Computed values

LAK on r2SCAN geometries gives an In atom (bonded to 5 O; to 6 O without the defect; 2.56 Å from the defect) at an O vacancy (charge +2; the missing O was bonded to 1 In, 1 Ga and 2 Zn; nearest metals Zn at 1.9 Å, Zn at 2.2 Å, Ga at 2.4 Å, In at 2.6 Å and Zn at 3.1 Å) in amorphous In-Ga-Zn-O (In:Ga:Zn = 5:1:6) (remark: such values missed their lab check, which had only other elements; a learned potential made the glass; the sign means little, as η is near 1) a C_Q(¹¹⁵In) of 210 MHz.

r2SCAN+rVV10 predicts that a normal Si–N bond at the polar-face nitrided SiO2/4H-SiC interfaces (1.6 Å into the amorphous SiO2 from interface 1, the Si face, (0001), of 4H-SiC against nitrided SiO2, total charge 0, reaction: Si-N + H2 → Si-H + H-N) (remark: one path at one site in one model; may include a change elsewhere in the stack; not checked against measurements) has an initial-state energy relative to the isolated neutral site and gas-phase H2 of -0.09 eV, an apparent reaction barrier measured from the isolated neutral site and gaseous H2 of 2.13 eV and a final-state energy, EFS, with the bare neutral site and H2 in the gas phase as the energy zero of 0.80 eV.